Simulation summary

| crystal | symmetry | system | theory | surface energy σ [J m⁻²] |
|---|---|---|---|---|
| tetragonal NbNi(110) | P4/mmm | film thickness 3.8 Å | PET-OMat-S (machine-learned potential) | 2.04 |